Compound, Space group, Case, Method, Remark, Result
HfO₂, Pca2₁, defect pair of Hf-site Mg and H in an interstitial position, HSE06, -, metastable E(0/-) - E_VBM 0.92 eV; metastable E_CBM - E(0/-) 5.17 eV; metastable E(-/2-) - E_VBM 5.84 eV; metastable E_CBM - E(-/2-) 0.25 eV; metastable E(2-/3-) - E_VBM 3.20 eV; metastable E_CBM - E(2-/3-) 2.89 eV
baddeleyite (ZrO₂), -, defect pair of Zr-site Ca and Zr-site Ge, r2SCAN, the host may rearrange around Ca_Zr–Ge_Zr(0), metastable E(0/-) - E_VBM 0.72 eV